{"compound": "4H-silicon carbide", "space_group": "#186", "system": "fluorine–germanium defect pair (F_C–Ge_Si), 4H polytype, charge 0, spin 1/2, on the hexagonal site of Si and the quasi-cubic site of C, about C1 symmetry, nucleus: Si with 4 C at 1.86 to 1.89 Å, 3.33 Å from the atom with the most spin", "method": "HSE06", "remark": "the isotropic part lacks core polarization", "isotropic ²⁹Si hyperfine coupling a [MHz]": -43.5, "axial ²⁹Si hyperfine coupling b (A∥ = a + 2b) [MHz]": -3.59}
{"compound": "diamond cubic Si", "space_group": "Fd-3m", "system": "Sn on Si's site next to interstitial Cr, charge +1, spin 5/2, about C2v symmetry, nucleus: Si with 4 Si at 2.33 to 2.42 Å and 1 Cr at 2.48 Å, 2.48 Å from the atom with the most spin, mean of 2 alike", "method": "r2SCAN on HSE06 geometries", "remark": "the isotropic part lacks core polarization", "isotropic ²⁹Si hyperfine coupling a [MHz]": 6.35, "axial ²⁹Si hyperfine coupling b (A∥ = a + 2b) [MHz]": 0.87}